Compound & Symmetry & System & Functional & Remark & Result \\
\hline
Cl-terminated Si(100)-(2×1) (one Cl per dimer atom) & - & surface Si atom (bonded to 3 Si, and to C of the adsorbate; 1.8 Å below the adsorbate-free surface's top heavy atom) beside intact adsorbed 1,3-dimethylimidazol-2-ylidene, adsorbed at a surface density of 0.85 × 10¹⁴ per cm² & r²SCAN+rVV10 & a bond of the surface opens & smallest bonded Si–Si distance 2.37 Å; Si-Si bond length (max) 2.41 Å; d(Si–C_ads) 1.91 Å \\
the 180° domain wall on (10-10) in wurtzite Al0.833Zn0.083Ti0.083N & - & the zigzag inversion boundary IDB*, one random arrangement of 216 sites & LDA on r²SCAN+rVV10 geometries & not checked against measurements & domain wall energy 236 mJ/m²; mean energy barrier for one-step propagation of a planar domain wall 378 mJ/m² \\
am-HfO2 with a surface OH concentration of 6.7 per nm² & - & C atom (bonded to H, O and 2 C) of intact adsorbed iPrOH, adsorbed at a surface density of 0.84 × 10¹⁴ per cm² & PBEsol ΔSCF on r²SCAN+rVV10 geometries & its lab check passed, but had no case like this; one small patch, and a learned potential made the glass & C 1s core ionization energy (relative to the vacuum level of the surface with no adsorbate, calibrated using one experimental peak) 291.29 eV \\
Sb-substituted β-Ga2O3 (C2/m, Sb on Ga sites, Sb/(Sb+Ga) = 8.33 at.%, 3.2×10²¹ cm⁻³) & - & ordered array of neutral impurities, 6 nearest-neighbor O, pure host's r2SCAN lattice, local symmetry C_s, spin-orbit coupling neglected & r2SCAN & not checked against measurements & calculated mean energy of the Sb s level in the gap (above the valence band edge) 2.29 eV; calculated bottom of the Sb s level in the gap (above the valence band edge) 1.75 eV; calculated top of the Sb s level in the gap (above the valence band edge) 2.48 eV; filling of the Sb s level in the gap 100 %; share on Sb of the Sb s level in the gap 34 % \\
(Mg, Zr)-codoped w-GaN with Mg on 8.33% and Zr on 8.33% of cation sites & - & film orientation (0001), -2% biaxial strain, Ga40Mg4Zr4N48 simulation cell, one quasi-random structure & LDA & not checked against measurements & a-axis lattice parameter 3.143 Å; cell parameter c 5.225 Å \\
CH3CH2CC(ads) → CH3CHCC(ads) + H(ads) on CoSi2(110) with mixed Co/Si termination & - & - & optB88-vdW//rev-vdW-DF2 & the same calculation in rev-vdW-DF2 missed its lab check & forward activation barrier from the adsorbed reactant 0.90 eV \\
α-quartz silica & P3221, no. 154 & C(i) center, spin-polarized, total moment 0 μB at charge state 0 and 1 μB at charge state -1 & HISS & one vibration describes it poorly; such barriers missed their lab check, and real ones can be far lower & classical thermal barrier for electron capture from the 1D configuration-coordinate model, starting charge state 0 0.23 eV; Marcus-theory energy barrier to electron capture, initial charge 0 0.03 eV; Marcus-theory energy barrier to hole capture, initial charge -1 2.30 eV \\
zinc-blende Ge0.5Si0.5 & - & Cu(i) center, ordered host, 1×10²⁰ defects per cm³ in charge state +1, excluding free-carrier scattering & r²SCAN + T-matrix and Boltzmann transport & this method missed its lab check on dopants that give free carriers; the real, disordered material conducts heat much less well; rough, as an atom is too loosely held to be harmonic & lattice thermal conductivity reduction at 300 K 62 %; defect contribution to the thermal resistivity at 300 K 13 m K/kW \\
bare copper(111) & - & reaction [C5H4N]* + HfCl4 → Cl* + [C5H4N]HfCl3* at a full inhibitor layer of pyridine (bound by pyridine → C5H4N* + ½ H2; 4.7 per nm²), less one molecule per cell,, 1.48 nm² surface unit cell & r²SCAN+rVV10 & not checked against measurements & ΔE_rxn (separated reactants → adsorbed products) -0.17 eV \\
gas-phase reaction NbO(NH2)3 → NbO(NH2)2 + NH2 & - & - & PBE0-D3(BJ) & not checked against measurements & bond dissociation enthalpy at 298 K 384.6 kJ mol⁻¹; reaction entropy at 298 K and 1 bar 156 J/(mol K) \\
the (10-13) twin boundary in WC-type TaN & - & - & r2SCAN & not checked against measurements & GBE (grain boundary energy) 2.234 J/m²; V_exc/A 0.31 Å \\
ordered Sc0.125Al0.875N & Cm, no. 8 & Ta(Sc) center, atomically ordered alloy & HSE06 & - & maximum stable charge state, q_max 2 e; lowest stable defect charge state -1 e \\
bare Mo(110) & - & reaction Mo(PhEt)2 → Mo(PhEt)* + PhEt* (Mo(PhEt)2 = bis(ethylbenzene)molybdenum), 1.12 nm² cell, gas at 10 Pa & transition-state theory on optB88-vdW//r²SCAN+rVV10 & r2SCAN+rVV10 missed its lab check on sticking probabilities; a higher saddle may lie on the way; crowded by its periodic images; the adsorbed molecule has a nearly broken bond; the saddle may be that of another motion; with estimated vibrations & log10 of the surface reaction rate constant relative to the adsorbed state, k in s⁻¹, T = 250 °C 10.9 \\
free-standing (001) slab of polar orthorhombic (Pca21) Hf0.5Zr0.5O2 with 6 cation layers & - & polar axis c, Hf and Zr in alternate planes, 1×2 cell, with 2 × (OH⁻ added on the positive face and H⁺ added on the negative face), doped with 1 Sr for Hf and 1 O vacancy per 53 Å² cell, dopants in the middle layers & r²SCAN on r²SCAN+rVV10 geometries & not checked against measurements; the doped film is only metastable; sensitive to the arrangement of H; its sign can depend on which middle layer the dopants took & Δ[E_vac(+P face) − E_vac(−P face)] on doping -0.41 eV \\
amorphous Ta2O5 & - & reaction Ta-O + NH3 → Ta-NH2 + H-O of one molecule with one Ta-O bond, at one 2.04 Å bond picked for a low transition state, with the attacked Ta bonded to 6 O, and the leaving O to 2 Ta at an angle of 110° to the bond & transition-state theory on r²SCAN+rVV10 & not checked against measurements; a learned potential made the glass; other bonds change too; may be several orders of magnitude too high; the search is unsure in glasses with a metal; the attacked bond doesn't fully break; no tunnelling or back reaction & reaction rate per bond at 25 °C in equilibrium with a gas reservoir at 1 bar (log10 of the value in s⁻¹) 1.6 \\
Ge(100)-(2×1), with one OH and one H on each dimer, and every OH on the same side of the row & - & cell's unreacted O-H bonds (1, held in place) around the step O-H* + Hf(NEtMe)4 → O-Hf(NEtMe)3* + HNEtMe, 1.3 nm² cell & PBEsol Born charges & not checked against measurements; the product may have lower forms; rough, from few k-points & total infrared stretching intensity after the reaction step, polarised perpendicular to the surface 8 km/mol \\
InGaZnO4 (amorphous, low density, 5.53 g/cm³) & - & O atom (neighbours Ga at 1.86 Å (which has 4 O), Zn at 1.94 Å (4 O), Zn at 2.06 Å (4 O), Zn at 2.09 Å (5 O); 2.32 Å from the defect) at an O vacancy (charge +2; the missing O was bonded to 1 In and 3 Zn; nearest metals Zn at 2.1 Å, In at 2.2 Å, Zn at 2.7 Å, Zn at 2.8 Å and Ga at 3.3 Å) & r2SCAN & not checked against measurements; a learned potential made the glass; without the cell's charged background, about 0.2 eV higher per unit of positive charge; with the core hole its sign may differ & initial-state O 1s binding energy relative to the average for oxygen in the defect-free film 0.71 eV; defect-induced initial-state shift in the O 1s binding energy of the same atom 1.00 eV \\
HCl adsorbed on β-Si3N4(0001) with 6.0 Si-H and 6.0 NH per nm² & - & coverage 0.67 per nm², intact & CCSD(T)-corrected RPA+rSE//r²SCAN+rVV10 & not checked against measurements & binding energy to the surface (negative if bound) -0.26 eV \\
Ga2O3 (amorphous) & - & O atom (bonded to 3 Ga at 1.83 to 1.92 Å), non-defective cell, melt-quench realization 3 & HSE06 on r²SCAN geometries & such values missed their lab check; a learned potential made the glass & ¹⁷O QCC (C_Q) 5.49 MHz \\
gaseous CCl2I2 & - & name: dichlorodiiodomethane & ωB97M-V//ωB97X-D3(BJ) & not checked against measurements & AIE (cation rearranges) 9.23 eV; EA (vertical) 0.92 eV; EA_adiab 1.80 eV; VDE of the anion 2.81 eV \\
the reaction HCO* → CH* + O* on Co/Si-terminated CoSi(100) & - & - & r²SCAN+rVV10//rev-vdW-DF2 & the same calculation in rev-vdW-DF2 missed its lab check; the energy of spin polarization is rev-vdW-DF2's; the slab's lower magnetic state isn't used & forward activation barrier from the adsorbed reactant 0.77 eV \\
t-ZrO2 (space group P42/nmc) co-doped with 3.12% La and 3.12% Y on cation sites plus 1.56% compensating V_O per O site & - & fully relaxed, single Zr30LaYO63 SQS & LDA & not checked against measurements & smallest pseudocubic lattice constant 5.056 Å; intermediate edge length of the pseudocubic cell 5.060 Å; length of the longest pseudocubic cell edge 5.118 Å \\
amorphous SiO2 layer contacted on both sides by Pt(111) & - & O atom (bonded to 2 Si at 1.61 to 1.62 Å with an angle of 169°; 4.9 Å into the amorphous SiO2 from the electrode's outer plane) in a stack & PBEsol ΔSCF on r²SCAN geometries & atoms' shifts narrowly missed their lab check; one small model of the interface; the stack has a lower, rebuilt form; the shift's zero is unsure by a few tenths of an eV & O 1s binding energy shift relative to the average in amorphous SiO2 at 3 to 5.5 Å from the metal 0.22 eV; initial-state part of the O 1s XPS chemical shift, measured from the mean peak position 3–5.5 Å away from the metal in the amorphous SiO2 0.12 eV; final-state part of the O 1s CLS (vs. a-SiO2 mean, 3–5.5 Å from the metal) 0.10 eV \\
Ca adatom on the Ca-terminated C15 Al2Ca(100) surface & - & unreconstructed surface, lowest-energy termination & RPBE & the same calculation in r2SCAN missed its lab check on pure metals' adatoms; this ideal face wouldn't be stable in equilibrium & E_mig along the slower of two orthogonal surface directions 0.57 eV; activation energy of diffusion, formation plus migration (along the slower of two perpendicular surface axes, stoichiometric crystal at 300 °C) 1.15 eV; E_mig along the faster of two orthogonal surface directions 0.51 eV; activation energy of diffusion, formation plus migration (along the faster of two perpendicular surface axes, stoichiometric crystal at 300 °C) 1.09 eV \\
Chevrel-phase TlMo6Se8 & - & crystal structure from r2SCAN & r²SCAN + Boltzmann transport with a constant mean free path & this method missed its lab check & single-band carrier concentration at 295 K from the absolute value of the mean R_H 1.14 ×10²² cm⁻³; μ_Hall/ℓ (T = 295 K, MFP ℓ in nm) 1.13 cm2/V·s \\
CHNH2* → CHNH* + H* on the Mo/Si-terminated (110) surface of tetragonal MoSi2 & - & - & harmonic transition-state theory on optB88-vdW//rev-vdW-DF2 & the same calculation in rev-vdW-DF2 missed its lab check on barriers & log10 of the forward rate constant in s⁻¹ at 200 °C 4.2; log10 of the forward rate constant in s⁻¹ at 300 °C 5.7; log10 of the forward rate constant in s⁻¹ at 400 °C 6.8; log10 of the site-normalized backward rate constant in s⁻¹ at unit coverages, 300 °C -1.4 \\
amorphous In-Ga-Zn oxide (In:Ga:Zn = 4:2:3) & - & O atom (bonded to 1 In, 1 Ga and 2 Zn; 2.48 Å from the defect) at an O vacancy holding two H (charge 0; as two H on metals; the missing O was bonded to 2 In and 2 Ga; nearest metals Ga at 1.7 Å, Ga at 2.2 Å, In at 2.4 Å, In at 2.4 Å and Zn at 3.6 Å) & HSE06 on r²SCAN geometries & such values missed their lab check; a learned potential made the glass & ¹⁷O QCC (C_Q) 4.48 MHz \\
β-Ga2O3 (C2/m) with Si on 1.67% of the Ga sites (6.3×10²⁰ cm⁻³) & - & periodic array of neutral dopants, site beside 4 O, at the undoped r2SCAN lattice, no spin-orbit coupling & LAK on r²SCAN geometries & not checked against measurements & Fermi level position with respect to the conduction band edge (E_F − E_c) 0.814 eV \\
gas-phase negative ion formation via e⁻ + MoSCl3 → MoSCl2 + Cl⁻ & - & - & B2GP-PLYP-D3(BJ)//ωB97X-D3(BJ) & not checked against measurements; spin-contaminated & thermodynamic threshold energy at 0 K 0.14 eV \\
HfZrO4 & Pc & interstitial N, polar orthorhombic phase, Hf and Zr in alternate (001) planes, charge 0, spin 1/2, about C1 symmetry, nucleus: O with 2 Zr at 2.10 to 2.37 Å and 2 Hf at 2.13 to 2.21 Å, 2.64 Å from the atom with the most spin & r²SCAN on HSE06 geometries & in a test radical the isotropic part was over 25% off the all-electron value & isotropic ¹⁷O hyperfine constant A_iso -11.3 MHz; ¹⁷O axial hyperfine parameter b with A∥ = a + 2b -3.35 MHz \\
gaseous GeCl2(CO) & - & name: carbonyldichlorogermanium & binary-encounter-Bethe (BEB) theory on Hartree-Fock orbitals with an ωB97M-V threshold & not checked against measurements & peak value of the total electron ionisation cross-section Q_ion 12.0 Å²; electron energy at the ionization cross section maximum 71 eV \\
clean In2O3(111) slab with the bixbyite structure & - & reaction In* + 3 CH3COOH(g) → In vacancy holding 3 H + In(CH3COO)3(g) at a top In atom (originally bonded to 5 O), surface unit cell of 1.78 nm² & rev-vdW-DF2//r²SCAN+rVV10 & r2SCAN+rVV10 missed its lab check on which materials etch & energy change of the overall reaction per etched atom -0.84 eV \\